{"formula": "B20 RuSi", "case": "hydrogen incorporated on the silicon sublattice", "xc": "HSE06", "remark": "this charge state isn't settled", "nearest-neighbor H-Ru distance (charge state -1) [Å]": 1.80, "off-centre displacement of the H atom at charge -1 [Å]": 0.96, "nearest-neighbor H-Ru distance (charge state -2) [Å]": 1.79, "off-centre displacement of the H atom at charge -2 [Å]": 0.99, "nearest-neighbor H-Ru distance (charge state -3) [Å]": 1.84, "off-centre displacement of the H atom at charge -3 [Å]": 0.98}